OH-terminated amorphous SiO2 (4.1 OH nm⁻²), band of the antisymmetric Si-C stretch of CH3 bonded to Si (mixed with the skeletal bend at Si bonded to two C, Cl and O; one mode per cell) at the reacting site after the step O-H* + SiMe3Cl → O-SiMe2Cl* + CH4, supercell cross-section 1.5 nm² | r²SCAN+rVV10 (remark: such values missed their lab check in r2SCAN+rVV10; one small patch, and a learned potential made the glass; the product may have lower forms) | harmonic frequency: 815 1/cm | harmonic vibrational frequency upon H-to-D isotopic substitution: 733 1/cm